Simulation summary

1. β-Ga2O3 (C2/m), Au on Ga's site, octahedral Ga site, charge +2: DFT-PBEsol nearest-neighbor Au–O distance 1.99 Å, Au–O stretching force constant for the nearest O atom 15.3 eV/Å², Au–O distance (2nd to 4th nearest O atoms) 2.00 Å, Au–O stretching force constant for the 2nd to 4th nearest O atoms 14.1 eV/Å², gold–oxygen separation for the 5th to 6th closest neighbouring oxygen atoms 2.02 Å, Au–O stretching force constant for the 5th to 6th nearest O atoms 12.1 eV/Å²
2. ZnInGaO4 (R3m, #160), Au(Zn), modeled as ordered, charge state q = +1: DFT-PBEsol (remark: its small supercell probably lowers the symmetry) nearest-neighbor Au–O distance 2.02 Å, Au–O stretching force constant for the nearest O atom 11.9 eV/Å², Au–O distance (2nd to 4th nearest O atoms) 2.04 Å, Au–O stretching force constant for the 2nd to 4th nearest O atoms 10.4 eV/Å², Au–O distance (5th nearest O atom) 2.49 Å, Au–O stretching force constant for the 5th nearest O atom 1.2 eV/Å²